CaHg2 in P6/mmm, (11-20) surface, 7.3 Å film by DFT-r2SCAN => work function 3.77 eV
(11-20)-oriented CoAuIn3 surface in P3m1, 6.7 Å thick film by HISS => work function 4.43 eV
(1 1 0)-oriented MgSc2In surface in Pmmm, 5.2 Å thick film by vdW-DF-cx => work function 3.26 eV
(0 1 0)-oriented Ca4AuAgN2 surface in Amm2, 8.8 Å thick film by MS-PBEl => work function 2.91 eV
(1 1 0)-oriented RhZn surface in Pm-3m, 18.9 Å thick film by DFT-HSE06 => work function 4.78 eV
(1 1 0)-oriented RhPdZnAl surface in P4mm, 4.3 Å thick film by DFT-r2SCAN => work function 4.71 eV
(1 0 0)-oriented RhGa3 surface in P42/mnm, 16.2 Å thick film by DFT-r2SCAN => work function 4.62 eV
(1 1 0)-oriented LaY4Al5 surface in P4/mmm, 10.2 Å thick film by DFT-HSE06 => work function 3.14 eV